Formula; Symmetry; System; Method; Result
InGaZnO₄; P2/m, monoclinic; N–Sn defect pair (N_O–Sn_Ga), Ga/Zn row ordering, +1 charge state, spin-1/2, at the oxygen site with 2 Ga and 2 Zn neighbors at 2.03 Å on average, near-C1 symmetry; r2SCAN on HSE06 geometries; "net spin on all the Ga atoms -0.01 electrons; net spin on all the In atoms 0.00 electrons; net spin on all the N atoms 0.79 electrons; net spin on all the O atoms 0.19 electrons; net spin on all the Sn atoms -0.01 electrons; net spin on all the Zn atoms 0.03 electrons"
wurtzite GaN; P63mc; Li on Ga's site, charge -1, spin 1/2, about C3v symmetry; DFT-HSE06; "net spin on all the Ga atoms -0.02 electrons; net spin on all the Li atoms 0.02 electrons; net spin on all the N atoms 1.00 electrons"
monoclinic Ga₂O₃; -; W at the Ga position (W_Ga), defect charge +2, S = 1/2, Ga position (6 × O, d_avg = 2.00 Å), ~Cs point symmetry; DD-PBE0 on HSE06 geometries; "net spin on all the Ga atoms 0.05 electrons; net spin on all the O atoms 0.19 electrons; net spin on all the W atoms 0.76 electrons"